Simulation summary

## amorphous oxide with a metal composition of In:Ga:Zn = 1:4:1, O atom (bonded to 1 In and 2 Ga; 3.16 Å from the defect) at an O vacancy (charge +2; the missing O was bonded to 1 Ga and 2 Zn; nearest metals Ga at 2.2 Å, Zn at 2.4 Å, Zn at 2.6 Å, Ga at 3.2 Å and Ga at 3.5 Å)
HSE06 on r2SCAN geometries results
remark: such values missed their lab check; a learned potential made the glass; includes a lasting rearrangement of the glass
quadrupole coupling C_Q of ¹⁷O: 4.42 MHz

## amorphous indium zinc oxide with an atomic In:Zn ratio of 5:1, O atom (bonded to 3 In and 1 Zn; 2.59 Å from the defect) at interstitial H (charge +1; as a hydroxyl; nearest metals In at 2.5 Å, In at 2.6 Å, In at 2.7 Å, In at 2.8 Å and In at 3.2 Å)
r²SCAN results
remark: such values missed their lab check; a learned potential made the glass
quadrupole coupling C_Q of ¹⁷O: -2.10 MHz
field-gradient asymmetry η: 0.75

## amorphous indium gallium oxide with an atomic In:Ga ratio of 1:5, O atom (neighbours Ga at 1.81 Å (which has 4 O), Ga at 1.85 Å (4 O), In at 2.18 Å (5 O); 3.27 Å from the defect) at an O vacancy holding one H (charge +1; as H on metal; the missing O was bonded to 1 In and 2 Ga; nearest metals Ga at 1.6 Å, In at 2.3 Å, Ga at 2.7 Å, Ga at 2.9 Å and Ga at 3.2 Å)
LAK on r2SCAN geometries results
remark: such values missed their lab check; a learned potential made the glass; includes a lasting rearrangement of the glass
quadrupole coupling C_Q of ¹⁷O: 5.69 MHz
field-gradient asymmetry η: 0.38

## amorphous indium zinc oxide with an atomic In:Zn ratio of 1:2, O atom (bonded to 2 In and 2 Zn; 3.06 Å from the defect) at an O vacancy (charge 0; the missing O was bonded to 2 In and 2 Zn; nearest metals Zn at 2.1 Å, Zn at 2.2 Å, In at 2.3 Å, In at 2.6 Å and Zn at 3.3 Å)
LAK on r2SCAN geometries results
remark: such values missed their lab check; a learned potential made the glass
quadrupole coupling C_Q of ¹⁷O: -1.59 MHz

## amorphous gallium zinc oxide with an atomic Ga:Zn ratio of 5:1, O atom (bonded to 2 Ga and 1 Zn; 2.68 Å from the defect) at an O vacancy (charge +2; the missing O was bonded to 2 Ga and 2 Zn; nearest metals Ga at 2.2 Å, Ga at 2.4 Å, Zn at 2.5 Å, Zn at 2.8 Å and Ga at 3.4 Å)
HSE06 on r2SCAN geometries results
remark: such values missed their lab check; a learned potential made the glass
quadrupole coupling C_Q of ¹⁷O: 6.59 MHz

## amorphous indium gallium oxide with an atomic In:Ga ratio of 1:2, O atom (bonded to 1 In and 3 Ga; 3.80 Å from the defect) at an O vacancy holding two H (charge 0; as two H on metals; the missing O was bonded to 2 Ga; nearest metals Ga at 1.7 Å, Ga at 1.9 Å, Ga at 2.6 Å, In at 3.4 Å and In at 3.5 Å)
r²SCAN results
remark: such values missed their lab check; a learned potential made the glass; includes a lasting rearrangement of the glass
quadrupole coupling C_Q of ¹⁷O: -1.85 MHz
field-gradient asymmetry η: 0.30

## amorphous gallium zinc oxide with an atomic Ga:Zn ratio of 1:1, O atom (bonded to 2 Ga and 1 Zn at 1.85 to 2.00 Å), non-defective cell, melt-quench realization 8
r²SCAN results
remark: such values missed their lab check; a learned potential made the glass
quadrupole coupling C_Q of ¹⁷O: 5.33 MHz
field-gradient asymmetry η: 0.74

## amorphous In-Ga-Zn oxide (In:Ga:Zn = 10:1:1), O atom (bonded to 3 In; 3.03 Å from the defect) at an O vacancy holding one H (charge +1; as H on metal; the missing O was bonded to 4 In; nearest metals In at 2.0 Å, In at 2.5 Å, In at 2.6 Å, In at 3.4 Å and In at 4.2 Å)
r²SCAN results
remark: such values missed their lab check; a learned potential made the glass
quadrupole coupling C_Q of ¹⁷O: 3.44 MHz
field-gradient asymmetry η: 0.78

## amorphous indium gallium oxide with an atomic In:Ga ratio of 2:1, O atom (bonded to 3 In and 1 Ga; 2.85 Å from the defect) at an O vacancy holding one H (charge +1; as H on metal; the missing O was bonded to 2 In and 2 Ga; nearest metals Ga at 1.8 Å, In at 2.2 Å, Ga at 2.3 Å, In at 2.4 Å and Ga at 3.4 Å)
LAK on r2SCAN geometries results
remark: such values missed their lab check; a learned potential made the glass; the structure isn't a minimum in HSE06
quadrupole coupling C_Q of ¹⁷O: -2.36 MHz

## amorphous gallium zinc oxide with an atomic Ga:Zn ratio of 2:1, O atom (bonded to 2 Ga and 1 Zn; 3.24 Å from the defect) at an O vacancy (charge 0; the missing O was bonded to 2 Ga and 1 Zn; nearest metals Ga at 1.4 Å, Ga at 1.7 Å, Zn at 2.1 Å, Ga at 3.5 Å and Ga at 3.8 Å)
LAK on r2SCAN geometries results
remark: such values missed their lab check; a learned potential made the glass
quadrupole coupling C_Q of ¹⁷O: 2.90 MHz

## amorphous indium zinc oxide with an atomic In:Zn ratio of 2:1, O atom (bonded to 3 In; 2.93 Å from the defect) at an O vacancy (charge 0; the missing O was bonded to 2 In and 1 Zn; nearest metals In at 1.5 Å, In at 1.9 Å, Zn at 2.1 Å, Zn at 3.6 Å and In at 3.6 Å)
r²SCAN results
remark: such values missed their lab check; a learned potential made the glass; includes a lasting rearrangement of the glass
quadrupole coupling C_Q of ¹⁷O: 4.42 MHz
field-gradient asymmetry η: 0.22

## amorphous In-Ga-Zn oxide (In:Ga:Zn = 3:2:1), O atom (bonded to 4 In; 3.08 Å from the defect) at an O vacancy holding one H (charge -1; as H on metal; the missing O was bonded to 2 In and 1 Ga; nearest metals In at 1.9 Å, In at 2.1 Å, Ga at 2.4 Å, Ga at 3.3 Å and Ga at 3.4 Å)
HSE06 on r2SCAN geometries results
remark: such values missed their lab check; a learned potential made the glass; it may ionize in a larger cell; metals trap two of the electrons, and in HSE06 such forms are almost never as stable as charge +1; the sign means little, as η is near 1
quadrupole coupling C_Q of ¹⁷O: 1.54 MHz

## amorphous Ga-Zn oxide (Ga:Zn = 1:2), O atom (bonded to 4 Zn; 2.87 Å from the defect) at interstitial H (charge -1; as a hydroxyl; nearest metals Zn at 2.5 Å, Zn at 2.6 Å, Ga at 2.7 Å, Zn at 2.7 Å and Ga at 2.7 Å)
HSE06 on r2SCAN geometries results
remark: such values missed their lab check; a learned potential made the glass; metals trap two of the electrons, and in HSE06 such forms are almost never as stable as charge +1; includes a lasting rearrangement of the glass
quadrupole coupling C_Q of ¹⁷O: -2.18 MHz

## amorphous oxide with a metal composition of In:Ga:Zn = 2:1:3, O atom (bonded to 1 In and 3 Zn; 3.15 Å from the defect) at an O vacancy holding one H (charge -1; as H on metal; the missing O was bonded to 2 In and 2 Zn; nearest metals Zn at 1.8 Å, Zn at 1.9 Å, In at 2.4 Å, In at 3.1 Å and Zn at 3.5 Å)
r²SCAN results
remark: such values missed their lab check; a learned potential made the glass; the structure isn't a minimum in HSE06; it may ionize in a larger cell; metals trap two of the electrons, and in HSE06 such forms are almost never as stable as charge +1
quadrupole coupling C_Q of ¹⁷O: -2.06 MHz
field-gradient asymmetry η: 0.74

## amorphous indium zinc oxide with an atomic In:Zn ratio of 1:3, O atom (bonded to 4 Zn; 3.29 Å from the defect) at an O vacancy (charge 0; the missing O was bonded to 1 In and 3 Zn; nearest metals Zn at 1.5 Å, Zn at 1.5 Å, In at 2.1 Å, Zn at 2.5 Å and Zn at 3.0 Å)
HSE06 on r2SCAN geometries results
remark: such values missed their lab check; a learned potential made the glass; it may ionize in a larger cell
quadrupole coupling C_Q of ¹⁷O: -2.30 MHz

## amorphous oxide with a metal composition of In:Ga:Zn = 2:3:1, O atom (bonded to 3 In at 2.02 to 2.18 Å), non-defective cell, melt-quench realization 4
HSE06 on r2SCAN geometries results
remark: such values missed their lab check; a learned potential made the glass
quadrupole coupling C_Q of ¹⁷O: 6.19 MHz

## amorphous gallium zinc oxide with an atomic Ga:Zn ratio of 1:5, O atom (bonded to 3 Zn; 3.63 Å from the defect) at interstitial H (charge -1; as a hydroxyl; nearest metals Zn at 2.4 Å, Zn at 2.5 Å, Zn at 2.6 Å, Zn at 2.6 Å and Zn at 2.8 Å)
HSE06 on r2SCAN geometries results
remark: such values missed their lab check; a learned potential made the glass; it may ionize in a larger cell; metals trap two of the electrons, and in HSE06 such forms are almost never as stable as charge +1; includes a lasting rearrangement of the glass
quadrupole coupling C_Q of ¹⁷O: 3.76 MHz

## amorphous oxide with a metal composition of In:Ga:Zn = 1:2:1, O atom (bonded to 1 In, 2 Ga and 1 Zn; 3.29 Å from the defect) at an O vacancy holding one H (charge +1; as H on metal; the missing O was bonded to 2 In, 1 Ga and 1 Zn; nearest metals Zn at 2.0 Å, In at 2.2 Å, In at 2.3 Å, Ga at 2.5 Å and In at 3.3 Å)
r²SCAN results
remark: such values missed their lab check; a learned potential made the glass
quadrupole coupling C_Q of ¹⁷O: -2.35 MHz
field-gradient asymmetry η: 0.61

## amorphous InGaZnO₄, O atom (bonded to 1 In, 1 Ga and 1 Zn; 3.64 Å from the defect) at an O vacancy holding one H (charge -1; as H on metal; the missing O was bonded to 2 Ga and 1 Zn; nearest metals Ga at 1.4 Å, Zn at 1.9 Å, Ga at 2.3 Å, Ga at 3.0 Å and Zn at 3.4 Å)
LAK on r2SCAN geometries results
remark: such values missed their lab check; a learned potential made the glass; it may ionize in a larger cell; metals trap two of the electrons, and in HSE06 such forms are almost never as stable as charge +1
quadrupole coupling C_Q of ¹⁷O: 3.23 MHz